Q: What does r²SCAN ΔSCF on HSE06 geometries give for an Al atom (bonded to 4 O at 1.72 to 1.80 Å; 2.0 Å from the defect's centre; 3.2 Å into the amorphous Al2O3 from the interface) at an O vacancy with added 2 H (charge +4; 2.4 Å into the amorphous Al2O3 from the interface) in a stack of a-Al2O3/a-SiO2 stack (remark: atoms' shifts narrowly missed their lab check; one small model of the interface; includes a wider rearrangement of the stack; an unsure alignment; atoms move off their sites; the passivant doesn't stay bonded at the defect; the frozen core made Al's shifts 12% off in test molecules)?
A: The XPS binding-energy shift of Al 2p from the same atom's defect-free value is 2.30 eV.